Computed values

DFT-r2SCAN run on TiFeCo2Ir2Al2 (P-4m2) finished: interband ε2 (3 eV) = 26, interband ε2 (5 eV) = 9.6
DFT-r2SCAN run on Na3BiCd2O6 (C2/m) finished: electrons per atom (filled shells, O 2p) = 5.2, band centre from the valence band top (filled shells, O 2p) = -1.74 eV